Formula, Space group, Theory, Result
tetragonal InZnMg2Sr, "I4mm, No. 107", DFT (r2SCAN), nearest neighbours (Zn–In) 2.69 Å; nearest neighbours (Mg–Zn) 2.81 Å; nearest neighbours (Sr–Zn) 3.50 Å
tetragonal Zn3MoHf4, "P4/mmm, No. 123", DFT (r2SCAN), nearest neighbours (Hf–Mo) 2.83 Å; nearest neighbours (Hf–Zn) 2.85 Å
rhombohedral Ag2Pt7La3, "R-3m, No. 166", DFT (r2SCAN), nearest neighbours (Pt–Pt) 2.72 Å; nearest neighbours (Pt–Ag) 2.78 Å; nearest neighbours (La–Pt) 3.12 Å; nearest neighbours (La–Ag) 3.19 Å
cubic ZnPd2Hf, "Fm-3m, No. 225", DFT (r2SCAN), nearest neighbours (Hf–Pd) 2.75 Å; nearest neighbours (Pd–Zn) 2.75 Å
trigonal ZrCr2CsO8, "P-3m1, No. 164", r²SCAN+U, nearest neighbours (Cr–O) 1.60 Å; nearest neighbours (Zr–O) 2.08 Å; nearest neighbours (Cs–O) 3.31 Å
orthorhombic GaMg6Ca, "Amm2, No. 38", DFT (r2SCAN), nearest neighbours (Mg–Ga) 3.06 Å; nearest neighbours (Mg–Mg) 3.07 Å; nearest neighbours (Ca–Ga) 3.14 Å
rhombohedral Bi3La8SbTe4, "R-3m, No. 166", r²SCAN+rVV10, nearest neighbours (La–Sb) 3.23 Å; nearest neighbours (La–Bi) 3.26 Å; nearest neighbours (La–Te) 3.27 Å
triclinic C14H12O2, "P-1, No. 2", r²SCAN+rVV10, nearest neighbours (C–H) 1.08 Å; nearest neighbours (C–O) 1.22 Å; nearest neighbours (C–C) 1.33 Å